- fluorinated monoclinic HfO2(001), with 7.6 bridging F per nm², O atom (bonded to H and O, and to Hf of the surface; donating an H bond to F, donating an H bond to O; one of 2 alike) of intact adsorbed H2O2, coverage 0.95 per nm²: r2SCAN ΔSCF on r2SCAN+rVV10 geometries (remark: its lab check passed, but had no case like this; one of several forms of this termination; the surface is metastable, as it has a lower form) initial-state contribution to the substrate-referenced oxygen 1s binding-energy shift 2.51 eV